Calculated properties

r2SCAN meta-GGA gives stannite copper cadmium germanium selenide (I$\bar{4}$2m) a crystallographic density D$_x$ of 5.65 g/cm3, a formation energy ΔE$_{cp}$ relative to the most competing phases of 3 meV per atom and an E$_{coh}$ per atom of 3.27 eV per atom. Experimentally, it has a density of 5.45 g/cm³ (α, stannite type).
r2SCAN meta-GGA predicts that the (10-11) surface of Sc3SeS2 (P63/mmc) has a surface energy γ of 0.9 J m⁻².
r2SCAN meta-GGA predicts that Sc3Bi2Se (Immm) has a root-mean-square Fermi speed ⟨v_F²⟩^(1/2) of 4.90 10⁵ m/s, an intraband plasma frequency for a-axis polarisation of 3.53 eV, a plasma frequency for light polarized along b of 3.41 eV and a c-axis plasma energy ħω_p of 2.79 eV.
vdW-DF-cx gives TiTe5 (Cmcm) a computed E$_{gap}$ of 0.0 eV.
r2SCAN meta-GGA predicts that Ba2Ag3InSn4 (C2) has an E$_{form}$ of -0.4 eV per atom.
PBE0 gives RbThF5 (P21/c) a computed E$_{gap}$ of 9.8 eV.
r2SCAN meta-GGA predicts that SrPd4As2 (Cmmm) has a magnetization M of 0.0 μB/atom.
HSE06 hybrid DFT predicts that Ca1 Mg1 S2 (R$\bar{3}$m) has a computed E$_{gap}$ of 3.8 eV.
PBE0 predicts that O8 Sn1 Ti3 (Cmmm) (remark: without LO-TO splitting) has a highest optical phonon frequency at Γ of 815 cm⁻¹.
r2SCAN+rVV10 gives Ag3 As2 K2 Rb1 (R$\bar{3}$m) a shear modulus of 15 GPa and a modulus of elasticity of 38 GPa.
r2SCAN+U predicts that Fe38 O39 (P$\bar{1}$) has a maximum magnetic moment on an individual atom of 3.91 μ_B, a saturation magnetization of 0.00 T and an energy change from FM to the most stable non-FM ordering of -35 meV per magnetic atom.
r2SCAN meta-GGA gives B1 Ir6 Ta2 (Fm$\bar{3}$m) a bulk modulus of 332 GPa.
r2SCAN meta-GGA gives Al2 Ba1 Zn3 (P6/mmm) a bulk modulus of 56 GPa.
r2SCAN, of the electrons alone, at long wavelengths predicts that olivine-type cadmium orthogermanate (Pnma) has an optical anisotropy Δn of 0.071 and a refractive index n of 1.959.
r2SCAN meta-GGA gives B2 ScRu (Pm$\bar{3}$m) a shear modulus of 59 GPa and a modulus of elasticity of 156 GPa. When it is measured, the Young's modulus is 155 GPa (B2).
r2SCAN meta-GGA gives O6 Ru1 Sr3(11$\bar{1}$) (P2$_1$/c) a surface energy γ of 0.9 J m⁻².
r2SCANh predicts that Na2Ti3O7 (P21/m) has a magnetization M of 0.0 μB/atom.
r2SCAN meta-GGA predicts that As4 Be1 Cd1 Sn2 (I$\bar{4}$) has a crystallographic density D$_x$ of 5.44 g/cm3, a formation energy ΔE$_{cp}$ relative to the most competing phases of 23 meV per atom and an E$_{coh}$ per atom of 3.06 eV per atom.
Boltzmann equation in r2SCAN, with La's mass set to 35 gives half-Heusler LaPdBi (temperature: 300, mass of: La, mass: 35.0) an off-diagonal share of the phonon thermal conductivity at 300 K from r2SCAN Boltzmann transport with one atomic species assigned a different mass of 1.00 %, a four-phonon contribution to the total scattering rate of heat-carrying phonons at 300 K with one element's mass modified (BTE, r2SCAN) of 32.0 %, a mean free path Λ$_{50}$ at which the normalized cumulative κ$_{lat}$ reaches 0.5 (r²SCAN BTE, one element's mass modified, T = 300 K) of 23.7 nm, a r2SCAN phonon thermal conductivity in the a direction at 300 K from Boltzmann transport theory with one element's mass artificially altered of 4.48 W/(m·K), a κ$_l$,b (300 K, BTE, r2SCAN, mass substitution on one element) of 4.48 W/(m·K) and a lattice thermal conductivity along the c axis at 300 K (BTE, r2SCAN, one element's mass modified) of 4.48 W/(m·K).
r2SCAN meta-GGA gives C4 Hf4 Zr1(31$\bar{2}$) (C2/m) a surface energy γ of 1.9 J m⁻².
Boltzmann equation in PET-OMat, on a structure that the potential relaxed and DFT didn't predicts that O4 Si1 V2 (Fd$\bar{3}$m) (temperature: 300) has a mean relative phonon linewidth at 300 K (BTE, machine-learning potential) of 0.82 %, a MLIP-BTE fraction of phonon thermal conductivity arising from intermode tunneling at 300 K of 2.15 %, a four-phonon scattering fraction for heat-carrying phonons at 300 K (BTE, MLIP) of 2.8 % and a cutoff MFP giving half of the total lattice thermal conductivity at 300 K by the BTE with a machine-learned force field of 66.9 nm.
PBEsol, with HSE06's band energies gives ordered MgSn$_{0.5}$Si$_{0.5}$N$_2$ (I$\bar{4}$2m) a relative contribution of acoustic modes to the resistivity of holes, to the nearest 5% of 30 %, a hole momentum relaxation time of 19 fs, a c-axis hole mobility (tetragonal, trigonal or hexagonal crystal) of 0.0 cm²/(V s), a mobility of holes along the most favourable axis, computed using full matrix elements of 35 cm²/(V s), an absolute value of the Seebeck coefficient S at p = 10¹⁸ cm⁻³ (p-type, same model) of 590 μV/K and a hole DOS effective mass from the HSE06 band structure of 4.17 m_0.
r2SCAN meta-GGA gives MoCr3 (Cmcm) a crystallographic density D$_x$ of 7.74 g/cm3, a formation energy ΔE$_{cp}$ relative to the most competing phases of 103 meV per atom, an E$_{coh}$ per atom of 3.90 eV per atom and a density of states at the Fermi energy of 0.22 per eV per atom.
HSE06 hybrid DFT gives Ba6ThO8 (Fm-3m) a computed direct band gap of 4.07 eV, a crystallographic density D$_x$ of 5.97 g/cm3 and a formation energy ΔE$_{cp}$ relative to the most competing phases of 21 meV per atom.
harmonic phonons in HSE06 (as a correction to r2SCAN's) predicts that B6 Ca1 O18 Sr6 Zr1 (R$\bar{3}$) has a HSE06-calculated single-axis √⟨u²⟩ of Sr at T = 298 K of 0.096 Å and an average vibrational frequency of Sr (HSE06) of 127 cm⁻¹.
r2SCAN meta-GGA predicts that Ag1 Ru5 Sc6 (P$\bar{3}$m1) has a magnetization M of 0.0 μB/atom.
r2SCAN meta-GGA gives K2SiAs2 (Ibam) a shear modulus of 12 GPa and a modulus of elasticity of 31 GPa.
r2SCAN meta-GGA gives Hf1 Mo1 N2 (Pnma) a bulk modulus of 306 GPa.
r2SCAN+rVV10 predicts that In4 O9 Sc2 (P$\bar{3}$c1) has a bulk modulus of 185 GPa.
isotropic Eliashberg theory in r2SCAN gives ZrNbSi (I4/mmm) (spin-orbit: if heavy) a r2SCAN-based isotropic Migdal–Eliashberg critical temperature corrected for spin-orbit interaction where applicable of 0.0 K.
AMSET without the carriers' screening of phonons (r2SCAN's bands fitted to HSE06's, with spin-orbit coupling) predicts that Ba1 Cu1 S3 Sc1 (Cmcm) has an electron mobility at 600 K (AMSET) of 10 cm²/(V s), a peak n-type thermoelectric power factor S²σ at 600 K from AMSET of 3.9 μW/(cm K²), a S (AMSET, n$_e$ = 10¹⁹ cm⁻³, T = 600 K) of -334 μV/K, a maximum figure of merit zT under electron doping at 600 K using an assumed lattice thermal conductivity of 0.19, an electron drift mobility along the second-best axis at T = 600 K from AMSET of 7 cm²/(V s) and a polar optical phonon scattering rate of electrons in the pure crystal at 600 K of 271.4 per ps.
r2SCAN+U gives Fe2 Mo6 O24 Rb2 Ti1 (P$\bar{1}$) a crystallographic density D$_x$ of 3.74 g/cm3 and a formation energy ΔE$_{cp}$ relative to the most competing phases of 0 meV per atom.